First-principles data

Compound & Symmetry & Functional & V/N [Å^3/atom] \\
\hline
Cu$_{3}$NiO$_{4}$ & Pmn2$_{1}$, no. 31 & PBE+U & 11.6 \\